First-principles data

| Formula | Space group | Case | Theory | Ionisation energy I at the semilocal level [eV] | Electron affinity Eea calculated with a semilocal XC functional [eV] |
|---|---|---|---|---|---|
| cubic AgBiCs2F6 | Fm-3m | (100) surface, atoms: as cut, against: InP | r2SCAN+rVV10 | 3.46 | 0.34 |